NaSr<sub>2</sub>AlP<sub>3</sub> in C2/m | r²SCAN | rms displacement along one axis at 298 K (Na): 0.163 Å | rms displacement along one axis at 298 K (Sr): 0.104 Å | rms displacement along one axis at 298 K (Al): 0.089 Å | rms displacement along one axis at 298 K (P): 0.096 Å
GdCuO3 in R-3c | r²SCAN | rms displacement along one axis at 298 K (Gd): 0.081 Å | rms displacement along one axis at 298 K (Cu): 0.057 Å | rms displacement along one axis at 298 K (O): 0.100 Å
K4U3MoO12 in I4/mmm | r²SCAN+U | rms displacement along one axis at 298 K (K): 0.116 Å | rms displacement along one axis at 298 K (U): 0.051 Å | rms displacement along one axis at 298 K (Mo): 0.059 Å | rms displacement along one axis at 298 K (O): 0.115 Å
Zn2GaSbO6 in R3 | r²SCAN | rms displacement along one axis at 298 K (Zn): 0.079 Å | rms displacement along one axis at 298 K (Ga): 0.063 Å | rms displacement along one axis at 298 K (Sb): 0.053 Å | rms displacement along one axis at 298 K (O): 0.073 Å
Ni<sub>5</sub>Ge<sub>3</sub> in C2/c | r²SCAN | rms displacement along one axis at 298 K (Ni): 0.089 Å | rms displacement along one axis at 298 K (Ge): 0.083 Å
Y<sub>2</sub>ZnRhO<sub>6</sub> in P2<sub>1</sub>/c | r²SCAN | rms displacement along one axis at 298 K (Y): 0.072 Å | rms displacement along one axis at 298 K (Zn): 0.074 Å | rms displacement along one axis at 298 K (Rh): 0.055 Å | rms displacement along one axis at 298 K (O): 0.080 Å
dicesium uranyl tetrabromide in P2<sub>1</sub>/c | r²SCAN+rVV10 | rms displacement along one axis at 298 K (Cs): 0.177 Å | rms displacement along one axis at 298 K (U): 0.143 Å | rms displacement along one axis at 298 K (O): 0.179 Å | rms displacement along one axis at 298 K (Br): 0.186 Å
CsGdCdTe3 in Cmcm | r²SCAN+rVV10 | rms displacement along one axis at 298 K (Cs): 0.162 Å | rms displacement along one axis at 298 K (Gd): 0.116 Å | rms displacement along one axis at 298 K (Cd): 0.134 Å | rms displacement along one axis at 298 K (Te): 0.120 Å